DFT results

Q: What does HSE06-D3(BJ)//r2SCAN+rVV10 with a ωB97M-V cluster correction give for the reaction OH* + AcOH → OAc* + H2O (surface group's replacement) on OH-terminated α-cristobalite SiO2(101) with 4.9 OH nm⁻² as single silanols (cell area 1.63 nm²) (remark: not checked against measurements)?
A: The energy of adsorption of the unreacted species (exothermic taken as negative) is -0.94 eV, the E(separated products) − E(separated reactants) is -0.05 eV, the reaction energy from isolated reactants to adsorbed products (before desorption) is -0.51 eV and the desorption energy E_des of the gaseous product is 0.46 eV.